According to DFT (PBEsol), AuInSe2 (P1, triclinic) has a transverse speed of sound in a polycrystal of 1.169 km/s and an elastic Debye temperature of 132.0 K.